At the HSEsol level, In2GaP3 (P3m1) shows a theoretical band gap of 1.35 eV.
At the PBEsol level, Ge2O6SnZr (No. 160) (-1% biaxial strain in the (10-10) plane) shows a theoretical band gap of 2.28 eV.
At the HSE03 level, B2Ga2InP5 (No. 119) shows a theoretical band gap of 1.00 eV.
According to PBEsol, AgF6K2Ti (No. 225) has a theoretical band gap of 0.00 eV.